First-principles data

1. (100)-oriented CrIr2Rh surface in #119, film thickness 5.6 Å: r2SCAN total magnetic moment per atom 0.6 Bohr magnetons per atom
2. (100)-oriented MgInAl surface in #129, film thickness 6.2 Å: LDA (remark: doubtful: it includes the strain energy of another functional's geometry) surface energy σ 0.7 J/m2
3. Sc4Ga3Si in Pmm2, Sb substituting for Si, 1 in 4: r2SCAN substitutional energy 0.0 eV
4. Ca4Pt2Pd in R-3m, (10-11) surface, 8.3 Å film: LDA work function 2.7 eV